Calculated properties

We ran r2SCAN on Ru<sub>27</sub>La<sub>8</sub>CaSi<sub>17</sub>C [Amm2] (element: Ru) and found that its site-to-site spread (max − min) in ⁹⁹Ru Mössbauer isomer shift is 0.18 mm/s and its electric quadrupole coupling at the ⁹⁹Ru nucleus is 0.67 mm/s.